Computed values

Formula, Method, Minimum Rh-Rh internuclear distance [Å]
the Σ3 (55-1)/(117)[1-10] asymmetric tilt grain boundary in fcc Rh, DFT (r2SCAN), 2.58